Computed values

transition-state theory on optB88-vdW//r²SCAN+rVV10 run on α-cristobalite SiO2(101) with 4.9 Q³ silanols per nm², reaction O-H* + MoOCl4 → O-MoOCl3* + HCl, cell footprint 1.63 nm², gas pressure set to 10 Pa (remark: not checked against measurements) finished: Arrhenius activation energy of desorption of the gaseous product (250 °C) = 0.41 eV, log10 of the rate constant of desorption of the gaseous product in s⁻¹ (250 °C) = 11.9